Within GW (G0W0@PBEsol), zinc-blende ZnS (at 6 GPa) is found to have a calculated smallest valence-to-conduction band gap at the same k-point of 3.437 eV. When ZnS (sphalerite, F-43m) at ambient pressure is measured, the band gap is 3.7 eV (0 K).